[DFT-r2SCAN] Ag2Mg2TeO6 in C2/m: slope of E_g versus pressure = 32.4 meV/GPa, theoretical band gap volume deformation potential = -2.55 eV, theoretical change in the smallest direct energy gap per unit volumetric strain = -1.24 eV, bulk modulus = 78.7 GPa
[r2SCAN+U] Na2Ni2PtO6 in C2/m: VB1–VB2 splitting in the spin channel of the VBM = 0.21 eV
[DFT-r2SCAN] Ca5Y in P4/mmm: yttrium electric field gradient (V_zz) = 3.67 ×10²¹ V/m², EFG asymmetry parameter η at the Y site = 0.11
[r2SCAN+rVV10] NaBa4Bi3O in I4/mcm: 2p orbital population per O atom (occupied states) = 5.3, centroid of the occupied O 2p PDOS (E_VBM = 0) = -3.09 eV
[DFT-r2SCAN] Ba2Ag3Au in Fmmm: DOS(E_F) (with SOC) = 0.35 per eV per atom
[DFT-r2SCAN] molybdic anhydride in P-1: valence-band separation E_v1 − E_v2 = 0.00 eV
[DFT-HSE06] Ba3(CN2)2 in Immm: theoretical band gap = 0.00 eV
[r2SCAN+rVV10] Ta2WSe6 in C2/m: reflectance at a wavelength of 450 nm = 35 %, reflectance at a wavelength of 550 nm = 40 %, reflectance at a wavelength of 633 nm = 35 %, reflectance at a wavelength of 650 nm = 35 %
[r2SCAN+rVV10] Cs2LiVS4 in Fddd: valence-band separation E_v1 − E_v2 = 0.00 eV
[DFT-r2SCAN] Ba3CaPdO6 in R-3c: valence-band separation E_v1 − E_v2 = 0.14 eV
[DFT-r2SCAN] TiTa3Fe4 in P4/mmm: density of electronic states at ε_F = 0.56 per eV per atom
[DFT-r2SCAN] Ca2Ni3ZnP4 in P-4m2: Im ε_inter at ħω = 0.5 eV = 65, Im ε_inter at ħω = 0.75 eV = 37, Im ε_inter at ħω = 1 eV = 28, Im ε_inter at ħω = 1.25 eV = 16, Im ε_inter at ħω = 1.5 eV = 10, Im ε_inter at ħω = 2 eV = 7.8
[DFT-r2SCAN] Ti8In2Sb in C2/m: formation enthalpy = -0.26 eV atom⁻¹
[DFT-r2SCAN] Ti6Ge2Si in P-62m: dip position in the reflection spectrum = 480 nm, dip reflectance = 42 %
[DFT-r2SCAN] MgHf8 in I4/mmm: 5d orbital population per Hf atom (occupied states) = 3.1, occupied Hf 5d band centre relative to E_F = -1.49 eV
[DFT-r2SCAN] Hf4ZrMo in C2/m: Hf 5d PDOS at E_F (states/eV/Hf atom) = 0.99, Zr 4d PDOS at E_F (states/eV/Zr atom) = 1.13, Mo 4d PDOS at E_F (states/eV/Mo atom) = 0.57